Calculated properties

cubic diamond (C), Be<sub>C</sub>-Be<sub>C</sub> associate, charge 0, spin 1, about C3v symmetry, nucleus: C with 4 C at 1.54 to 1.55 Å, 2.46 Å from the atom with the most spin, mean of 3 alike | HSE06 | principal ¹³C hyperfine coupling constant of smallest magnitude 4.01 MHz | principal ¹³C hyperfine coupling constant of intermediate magnitude 4.12 MHz | largest-magnitude principal value of the ¹³C hyperfine tensor 9.29 MHz | core spin-polarisation contribution to the ¹³C Fermi contact term -1.78 MHz
3C-CSi, Si<sub>C</sub>, 3C polytype, charge +1, spin 1/2, about Cs symmetry, nucleus: C with 4 Si at 1.85 to 1.90 Å, 3.18 Å from the atom with the most spin | HSE06 | principal ¹³C hyperfine coupling constant of smallest magnitude 2.57 MHz | principal ¹³C hyperfine coupling constant of intermediate magnitude 2.97 MHz | largest-magnitude principal value of the ¹³C hyperfine tensor 22.8 MHz | core spin-polarisation contribution to the ¹³C Fermi contact term -7.33 MHz